| Crystal | Symmetry | Method | Result |
|---|---|---|---|
| Mg2Zn15Ga2 | R-3m, No. 166 | DFT-r2SCAN | N(EF) 0.25 per eV per atom |
| Li2AlBr5 | Pnnm, No. 58 | r²SCAN+rVV10 | hull distance 54 meV/atom; cohesive energy Ec 3.26 eV per atom; density 3.10 g/cm³ |